First-principles data

Within r2SCAN+rVV10, the reaction toluidine → C7H8N* + H* (by C-H scission, with the H going to the surface's N; toluidine = p-toluidine) on bare TiN(100) (1.16 nm² cell) is found to have a length of the new H-N bond in the product of 1.03 Å.